Task: estimate the r²SCAN result for orthorhombic Ca₂AgO₃ in Aem2.
Answer: formation energy -2.21 eV/atom

Task: estimate the r²SCAN result for hexagonal MnFeB₆ in P6̄m2.
Answer: shear modulus 203 GPa and Young's modulus 466 GPa